compound, space group, system, method, result
W2VSnS8, Cm, "Ta substituting for W (site 1 of 2), 1 in 4", DFT (LDA), "near-Fermi-level density of states (DOS, window half-width ≈ 0.4 eV) 0.565 states/eV per atom; spin polarization ratio near the Fermi energy -2.36 %; total spin magnetic moment of the cell 0.562 μB; maximum local spin moment 0.263 μB"
Pd3As, P1, -, DFT-PBEsol, "near-Fermi-level density of states (DOS, window half-width ≈ 0.4 eV) 0.426 states/eV per atom"
(110)-oriented Sc5GaTe4 surface, I4/m, 12.9 Å thick, r2SCAN+SOC, "near-Fermi-level density of states (DOS, window half-width ≈ 0.2 eV) 0.529 states/eV per atom"
(10-10)-oriented Nb2NiAl3 surface, P63/mmc, 13.3 Å thick, DFT (r2SCAN), electron work function 4.1 eV